optB86b-vdW on r2SCAN geometries gives aluminum diffusion by exchange with a vacancy in MoP (No. 187) (substitutional on the P site, paired with V_P) (remark: the same calculation in r2SCAN missed its lab check) an activation energy of diffusion at a fixed vacancy concentration of 1.93 eV. rev-vdW-DF2 gives SeEt2 adsorbed on bare Cu(111) (undissociated, 1.14 molecules/nm²) a shortest bond from adsorbate Se to surface Cu of 2.48 Å. ωB97X-D3(BJ) gives gaseous IrCl2(OH)⁻ (doublet, anion of: dichloro(hydroxo)iridium) a zero-point energy of 0.435 eV, a lowest harmonic wavenumber of 71 cm-1 and a highest harmonic wavenumber of 3780 cm-1. PBEsol on HSE06 geometries predicts that substitutional carbon on the oxygen site (C$_{\mathrm{O}}$) in periclase (MgO) (charge +2, spin 1, about C2v symmetry) (remark: such values missed their lab check; this charge is never the stable one; not corrected for spin contamination; values under 150 MHz may be the supercell's) has a zero-field splitting D (spin-spin part only) of 18573 MHz and a size of the zero-field splitting E (spin-spin part only) of 41 MHz. transition-state theory on r2SCAN+rVV10 predicts that the reaction O-[C5H15N2Si]* + MoCl5 → O-MoCl4* + [C5H15N2Si]Cl at a full inhibitor layer of tris(dimethylamino)(methyl)silane (bound by SiMe(NMe2)3 + H* → SiC5H15N2* + C2H7N; 1.4 per nm²), less one molecule per cell, on amorphous SiO$_{2}$ with 4.1 OH per 100 Å² of surface (in-plane cell area 1.45 nm², pressure of the gas 10 Pa) (remark: not checked against measurements; one patch of a glass that a learned potential made; the slab has a lower form; with estimated vibrations) has a log10 of the net rate per site in s⁻¹, ignoring competing reactions (250 °C) of -18.5, a log10 of the net rate per site in s⁻¹, ignoring competing reactions (400 °C) of -14.7 and a log10 of the net rate per site in s⁻¹, ignoring competing reactions (550 °C) of -12.2. DFT-r2SCAN predicts that one added water molecule (whole or as two hydroxyls) in amorphous In-Ga-Zn oxide (In:Ga:Zn = 1:3:6) (charge 0, as two hydroxyls, with O bonded to Zn at 2.02 Å, Zn at 2.12 Å, In at 2.28 Å, and O bonded to Zn at 1.97 Å, Ga at 1.99 Å) (remark: a learned potential made the glass) has a highest harmonic wavenumber of the defect's atoms, with the host held of 3608 cm-1 and a mean Bader charge of that O of -1.29 e. rev-vdW-DF2 gives the reaction CHCHCHCHCCHC* → CHCCHCHCCHC* + H* on Ru(10-11) (remark: close to its periodic image, so may depend on the cell's size) a C-H distance in the transition state (breaking bond) of 1.55 Å, a magnitude of the transition state's imaginary frequency (rigid slab) of 772 cm-1, a net Bader charge on the adsorbate in the transition state of -1.41 e and a zero-point correction to the forward barrier of -0.14 eV. LAK on r2SCAN geometries gives an In atom (neighbours O at 2.11, 2.19, 2.22, 2.23, 2.24 and 2.35 Å; nearest metal Ga at 3.00 Å; 6.24 Å from the defect) at an O vacancy holding one H (charge 0; as H on metal; the missing O was bonded to 3 In and 1 Zn; nearest metals In at 2.0 Å, In at 2.1 Å, Zn at 2.4 Å, Zn at 3.2 Å and Zn at 3.2 Å) in a-InGaZnO (In:Ga:Zn = 2:1:3) (remark: a learned potential made the glass; it may ionize in a larger cell; this form is never the stable one in HSE06) a net s spin on the atom (in its PAW sphere) of 0.002 electrons, a net p spin on the atom (in its PAW sphere) of -0.001 electrons and a net d spin on the atom (in its PAW sphere) of 0.000 electrons. PBEsol on HSE06 geometries predicts that the divacancy (V$_{\mathrm{Si}}$–V$_{\mathrm{Si}}$) in diamond cubic Si (No. 227) (charge -1, spin 1/2, about Cs symmetry, nucleus: Si with 4 Si at 2.36 to 2.40 Å, 4.32 Å from the atom with the most spin, mean of 2 alike) (remark: the ground state is unsure; may not be the lowest state of this charge; another electronic state than HSE06's; may be spin-contaminated; not the lowest state that a search found; the isotropic part lacks core polarization) has an isotropic ²⁹Si hyperfine coupling a of -21.5 MHz and an axial ²⁹Si hyperfine coupling b (A∥ = a + 2b) of -3.49 MHz. HSE06 (partly with r2SCAN force constants) + T-matrix predicts that Gd on Si's site in 3C-SiC (F-43m) (charge -1) (remark: not checked against measurements; the defect's scattering is probably a little low; a weak resonance can come from the cell's size; from a small supercell, whose images affect the defect strongly) has a resonant phonon-scattering frequency of 3.2 THz. ωB97M-V/SMD//B3LYP-D4 gives Si(CH$_{3}$)(NH$_{2}$)$_{2}$–NHSiH$_{3}$ + H2O (aqueous Si–N cleavage assisted by H$_{3}$PO$_{4}$, SiCN cluster model) (3 additional explicit H₂O, etchant at 1 mol L⁻¹, associative reaction path) (remark: this method missed its lab check; probably overstates the barrier, as another protonated group would leave first; ωB97M-V's Si-N barriers are far below those from measured etch rates) a Gibbs energy barrier at 25 °C (largest rise from the reactants or any minimum reached first) of 44.9 kJ/mol and a log10 of the Eyring rate per bond in s⁻¹ (25 °C, 1 mol/L of etchant) of 4.9. r2SCAN with semicore states gives a Zn atom (bonded to 4 O at 1.91 to 2.12 Å) in InGaZnO$_{4}$ quenched into the amorphous state at 3 K ps⁻¹ (quenched sample no. 7, free of defects) (remark: such values missed their lab check; a learned potential made the glass; the sign means little, as η is near 1) a quadrupole coupling C_Q of ⁶⁷Zn of 23.7 MHz. DFT-r2SCAN gives an O vacancy holding one H in amorphous In-Ga-Zn oxide (In:Ga:Zn = 5:1:6) (mean over sites) (remark: a learned potential made the glass; not checked against measurements; the RPA puts such levels lower in energy; leaves out sites that trap nothing, so probably too deep for the whole film; some of its traps are shallow in r2SCAN, and may ionise in a larger cell) a transition level below conduction band (+1/-1) of -1.19 eV and a transition level below conduction band (+1/-1, after any downhill hop at each charge) of -1.32 eV. r2SCAN+rVV10 predicts that silver cluster (n = 2) on a monolayer WS$_{2}$ support (unreacted with the surface) (remark: this method missed its lab check) has an energy of the heaped or upright form less the flat-lying form of 0.03 eV. PBE0-D3(BJ) predicts that the gas-phase reaction Si(OMe)3(Me-amd) → Si(OMe)3 + Me-amd (Me-amd: N,N'-dimethylacetamidinato) (remark: not checked against measurements) has a bond dissociation enthalpy at 298 K of 408.6 kJ/mol and a reaction entropy at 298 K and 1 bar of 209 J/(mol K). RPBE predicts that substitutional arsenic on the silicon site (As$_{\mathrm{Si}}$) in fluorite-type NiSi$_{2}$ (remark: not checked against measurements) has an isotropic principal value of the elastic dipole (positive if it expands the crystal) of 5.0 eV. optB88-vdW//rev-vdW-DF2 gives the elementary step SiHCH2CHCH2* → SiCH2CHCH2* + H* on the Si-terminated (011) surface of PtSi (axes b < a < c) (remark: the same calculation in rev-vdW-DF2 missed its lab check) an activation barrier from the adsorbed reactant of 0.74 eV. transition-state theory on optB88-vdW//r2SCAN+rVV10 predicts that tricarbonyl(trimethylenemethane)ruthenium adsorbed on a full inhibitor layer of bis(dimethylamino)dimethylsilane (bound by SiMe2(NMe2)2 → SiC6H17N2* + ½ H2; 0.7 per nm²) on pristine Co(0001) (in-plane cell area 1.47 nm², pressure of the gas 10 Pa) (remark: not checked against measurements; with estimated vibrations) has a log10 of the equilibrium fractional coverage by the intact molecule, ignoring reactions (250 °C) of 0.0. HSE06-D3(BJ)//r2SCAN+rVV10 gives the reaction Ge2H6(g) → Ge2H5* + H* (dissociative adsorption) at neighbouring atoms of two dimers in one row (bare Ge and bare Ge) on 2×1-reconstructed clean Si(001) (2.36 nm² surface cell) (remark: r2SCAN+rVV10 missed its lab check on barriers) an activation barrier (from the adsorbed state) of 0.40 eV, a transition-state energy (relative to the separated reactants) of -0.40 eV and a reverse barrier of 1.56 eV. DFT-r2SCAN gives LiTaO3 (R3c) (LiNbO3-type structure, in compression along [2-1-10], other stresses relaxed) a transverse strain (perpendicular to the load and to [01-10], at 0.8% compressive strain) of 0.2 %, a transverse strain (perpendicular to the load and to [01-10], at 2% compressive strain) of 0.5 %, a transverse strain (perpendicular to the load and to [01-10], at 4% compressive strain) of 1.1 %, a transverse strain (perpendicular to the load and to [01-10], at 6% compressive strain) of 1.7 %, a transverse strain (perpendicular to the load and to [01-10], at 8% compressive strain) of 2.2 % and a transverse strain (perpendicular to the load and to [01-10], at 10% compressive strain) of 2.8 %. transition-state theory with Eckart tunneling on ωB97M-V//ωB97X-D3(BJ) predicts that the gas-phase oxidative addition Rh(C2H4)2(acac) + H2O → RhH(C2H4)2(acac)(OH) (acac: acetylacetonate) (remark: this method missed its lab check on rates; may be far slower at low pressure) has a log10 of the reaction probability per collision (100 °C, high-pressure limit) of -26.2, a log10 of the reaction probability per collision (200 °C, high-pressure limit) of -21.7, a log10 of the reaction probability per collision (300 °C, high-pressure limit) of -18.6 and a log10 of the reaction probability per collision (400 °C, high-pressure limit) of -16.4. DFT-r2SCAN gives amorphous ZrO$_{2}$ between (111)-oriented platinum electrodes (interface #1) (remark: one small model of the interface; the same calculation in HSE06 failed its lab check) an electron barrier from the Fermi level to the oxide's CBM of 2.41 eV. ωB97X-D3(BJ) gives gaseous Ta(SiMe3)Cl4 (name: tetrachloro(trimethylsilyl)tantalum) a zero-point energy of 3.214 eV. TASK on r2SCAN geometries gives SiGe (F-43m) at 6.25% In occupancy of the Ge site (1.5×10²¹ In atoms per cm³) (ordered alloy phase, periodic dopants in the neutral charge state, undoped r2SCAN lattice vectors, spin-orbit effects omitted) (remark: not checked against measurements) a shift of the valence band edge on doping (aligned at the host's cores) of 0.286 eV, a spectral weight kept by the valence band edge of 89 %, a share of the valence band edge on In of 8.3 %, a shift of the conduction band edge on doping (aligned at the host's cores) of 0.115 eV, a spectral weight kept by the conduction band edge of 97 % and a share of the conduction band edge on In of 2.6 %. RPA@PBEsol//r2SCAN+rVV10 gives HF/hydroxylated β-Ga$_{2}$O$_{3}$(010) with terminal and bridging OH coverages of 5.8 and 5.8 nm⁻² respectively (undissociated, 0.73 molecules/nm²) (remark: not checked against measurements; at best metastable, as a reacted form is lower in r2SCAN+rVV10) an adsorption energy (negative if bound) of -0.63 eV. r2SCAN-D4//ωB97X-D3(BJ) gives the electron-attachment-induced fragmentation of vapor-phase RhH(CO) into Rh(CO)⁻ and neutral H (remark: not checked against measurements) a thermochemical threshold energy at 0 K of 1.51 eV. DFT-PBEsol predicts that Sc-substituted AlN in the rocksalt structure (Sc cation-site fraction 50%) (unstressed, disorder represented by a single Al$_{24}$Sc$_{24}$N$_{48}$ quasirandom cell) (remark: the same calculation in r2SCAN+rVV10 missed its lab check) has an energy relative to the wurtzite phase of -50.0 meV per formula unit. HSE06 on r2SCAN geometries gives an O atom (bonded to 1 Ga and 3 Zn; 2.85 Å from the defect) at an O vacancy holding two H (charge +2; as one H on metal and a hydroxyl; the missing O was bonded to 2 Ga and 1 Zn; nearest metals Ga at 1.4 Å, Zn at 1.9 Å, Ga at 2.3 Å, Zn at 3.6 Å and Zn at 3.6 Å) in amorphous Ga-Zn oxide (Ga:Zn = 1:5) (remark: such values missed their lab check; a learned potential made the glass; includes a lasting rearrangement of the glass) a quadrupole coupling C_Q of ¹⁷O of 3.99 MHz. HSE06 on r2SCAN geometries gives a Ga atom (bonded to 4 O; 3.74 Å from the defect) at interstitial H (charge -1; as a hydroxyl; nearest metals Ga at 2.6 Å, In at 2.7 Å, In at 2.8 Å, In at 2.9 Å and Zn at 2.9 Å) in a-InGaZnO (In:Ga:Zn = 1:4:1) (remark: such values missed their lab check; a learned potential made the glass; metals trap two of the electrons, and in HSE06 such forms are almost never as stable as charge +1; includes a lasting rearrangement of the glass; the sign means little, as η is near 1) a quadrupole coupling C_Q of ⁷¹Ga of -15.3 MHz. transition-state theory on PBE0-D3(BJ) predicts that the gas-phase reaction Ag(NEtMe) → Ag(NHMe) + C2H4 (remark: not checked against measurements) has a log10 of the high-pressure rate constant in s⁻¹ (200 °C) of -8.6, a log10 of the high-pressure rate constant in s⁻¹ (300 °C) of -4.8 and a log10 of the high-pressure rate constant in s⁻¹ (400 °C) of -2.1. DFT-r2SCAN predicts that a Zn atom (neighbours O at 1.95, 1.96, 1.97 and 2.01 Å; H at 1.77 Å; nearest metal Zn at 2.92 Å; 1.77 Å from the defect) at interstitial H (charge 0; as H on metal; nearest metals Zn at 1.8 Å, Zn at 2.0 Å, In at 2.4 Å, Zn at 2.6 Å and In at 3.0 Å) in a-InGaZnO (In:Ga:Zn = 1:1:4) (remark: a learned potential made the glass; the structure isn't a minimum in HSE06; this form is never the stable one in HSE06) has a net s spin on the atom (in its PAW sphere) of -0.012 electrons, a net p spin on the atom (in its PAW sphere) of -0.010 electrons and a net d spin on the atom (in its PAW sphere) of 0.086 electrons. PBEsol on rescaled r2SCAN geometries predicts that a freestanding 0.59 nm (001) film of NbAs (No. 109) (non-symmetric slab, 4 layers of atoms, niobium-terminated upper face decorated with ordered nitrogen adatoms at an areal density of 8.3 nm⁻²) (remark: this method missed its lab check on elements' work functions) has a work function (mean of the top and bottom faces) of 5.77 eV.